Simulation summary

[DFT-r2SCAN] Ba3Sr2CaO6 in Pmm2: optical permittivity ε_opt = 3.71, min. optical phonon freq. (Γ point) = 50 cm⁻¹, max. Gamma-point phonon frequency (incl. LO/TO splitting) = 553 cm⁻¹, mean polar phonon frequency = 134 cm⁻¹
[DFT-r2SCAN] Li2SrSn2Te4 in R-3m: net spin moment = 0.00 μB per atom